Calculated properties

MgTiPt2 (Fm-3m, No. 225), (110) face by PBEsol -> specific surface energy 1.40 J m-2
Ir3PtP2 (I41md, No. 109), (101) face by r2SCAN -> specific surface energy 1.69 J m-2
Be3B2O3N2 (R3m), (11-20) surface by r2SCAN -> specific surface energy 1.95 J m-2
Ag2In2SeS3 (C2, No. 5), (001) face by r²SCAN+rVV10 -> specific surface energy 0.52 J m-2
Cs2AgH2I2F3 (C2, No. 5), (120) face by r²SCAN+rVV10 -> specific surface energy 0.25 J m-2
Li2PdSn (F-43m, No. 216), (111) face by r2SCAN -> specific surface energy 0.79 J m-2
Sr2Ca3O(O2)4 (C2/m), (001) surface by r2SCAN -> specific surface energy 0.45 J m-2
CsCl-type rhodium aluminide, (221) face by r2SCAN -> specific surface energy 2.34 J m-2
Ti3O (Cmmm, No. 65), (110) face by r2SCAN -> specific surface energy 2.57 J m-2
Al4IrF15 (R-3c, No. 167), (10-11) face by r2SCAN (remark: may be polar) -> specific surface energy 1.18 J m-2
Zr2GaSi3 (Pmma), (113) surface by r2SCAN -> specific surface energy 1.64 J m-2
Li2Mg2Hg3Al2S9 (Cm), (110) surface by r²SCAN+rVV10 -> specific surface energy 0.62 J m-2
WTeS (P63mc, No. 186), (11-20) face by r2SCAN -> specific surface energy 0.85 J m-2
BaBe3O4 (P-62c, No. 190), (0001) face by r2SCAN -> specific surface energy 0.76 J m-2
Ni2Pd3 (C2/c, No. 15), (001) face by r2SCAN -> specific surface energy 1.55 J m-2
Nb3PdPt6Au2 (Cm, No. 8), (001) face by r2SCAN -> specific surface energy 1.06 J m-2